BaNiCu (P-6m2) / DFT-PBEsol / bulk modulus 55 GPa
Zr<sub>4</sub>InC<sub>2</sub>Se (P-6m2, hexagonal) / SevenNet-0 (machine-learned potential) / bulk modulus 125 GPa
CsNa2RhCl6 (R-3) / MACE-MPA-0 (machine-learned potential) / bulk modulus 15 GPa
Rh3CoGa2 (P-3m1) / DFT-PBEsol / bulk modulus 223 GPa
La3AuCu2 (P4/mmm) / hybrid DFT (HSE06) / bulk modulus 56 GPa
InAl<sub>4</sub>P<sub>4</sub>Sb (R3m, rhombohedral) / DFT-PBEsol / bulk modulus 74 GPa
Co<sub>2</sub>PbGe<sub>2</sub> (P-3m1, trigonal) / DFT (LDA) / bulk modulus 130 GPa
SrCa<sub>4</sub>Mg (P4/mmm, tetragonal) / DFT-PBEsol / bulk modulus 18 GPa